First-principles data

rev-vdW-DF2 gives SrLi2GeS4 (space group #121) a calculated energy gap of 2.02 eV. As measured, it has a band gap of 3.75 eV (tetragonal).
r2SCAN+rVV10 gives CaHSI (space group #46) an orientation-averaged dn/dp of 41.59 10⁻³ per GPa, a stress-optical constant C_max of 6.86 per TPa, a max. AOFM for longitudinal acoustic waves of 42.6 10⁻¹⁵ s³/kg and a highest value of the Brillouin figure n⁷p²/(ρv) of 546.7 10⁻⁹ m² s/kg.
r2SCAN+rVV10 gives Ti3Mo3Al2 (space group R32) a magnetization M of 0.07 μ_B/atom.
r2SCAN+rVV10 gives In2Pt2Ba (space group #139) a calculated energy gap of 0.00 eV.